r²SCAN predicts that Sc in solid solution in Nb2N in P-31m (rich limits from the elemental reference phases or the onset of spontaneous vacancy formation, neglecting secondary compound phases) (remark: this method missed its lab check) has an equilibrium activation energy Q for diffusion via Nb vacancies in the Nb-rich limit, measured from its lowest-energy site of 6.13 eV and a Q (V_Nb mechanism, equilibrium, N-rich, from the most stable site) of 4.55 eV.